DFT results

amorphous InGaZnO₄ with a low mass density of 5.24 g cm⁻³, O atom (bonded to 3 In and 1 Zn at 1.94 to 2.44 Å), melt-quench model no. 4, without defects by LAK on r2SCAN geometries (remark: such values missed their lab check; a learned potential made the glass; the sign means little, as η is near 1) → electric quadrupole coupling constant C_Q of the O-17 nucleus 1.95 MHz